Q: What does DFT (r2SCAN) give for Zr2CuSi4 (Cmcm)?
A: The formation energy is -0.60 eV/atom.

Task: estimate the hybrid DFT (HSE06) result for SrIn2I4 (C2/m).
Answer: formation energy -1.17 eV/atom